Computed values

When a (0 1 0)-oriented SnAuK surface (space group #62) is calculated with DFT-r2SCAN, the work function Φ is 2.94 eV. When a (1 0 2)-oriented Al2VTi surface (space group #123) is calculated with DFT-r2SCAN, the work function Φ is 4.41 eV. When a (0 1 1)-oriented PtZr3C surface (space group #63) is calculated with DFT-r2SCAN, the work function Φ is 3.66 eV. We ran DFT-r2SCAN on the (100) surface of Ti4N (space group C2/m) and found that its work function Φ is 4.59 eV. We ran DFT-r2SCAN on a (2 1 1)-oriented Zr3Mg surface (space group #223) and found that its work function Φ is 3.62 eV. We ran DFT-r2SCAN on the (001) surface of SmNi2As2 (space group I4/mmm) (no spin) and found that its work function Φ is 2.60 eV. We ran DFT-r2SCAN on a (3 1 2)-oriented AlFe6Ge surface (space group #123) and found that its work function Φ is 4.25 eV. When a (2 0 -1) slab of Hägg carbide (Fe5C2) is calculated with DFT-r2SCAN, the work function Φ is 4.43 eV. When a (1 0 3)-oriented La3CS2 surface (space group #70) is calculated with DFT-r2SCAN, the work function Φ is 2.19 eV. We ran DFT-r2SCAN on the (015) surface of NbMo3 (space group Immm) and found that its work function Φ is 3.95 eV. We ran DFT-r2SCAN on the (112) surface of CaZn2Ge2 (space group I4/mmm) and found that its work function Φ is 4.17 eV. When a (10-10)-oriented In3Ag3Mg surface (space group #148) is calculated with DFT-r2SCAN, the work function Φ is 4.18 eV.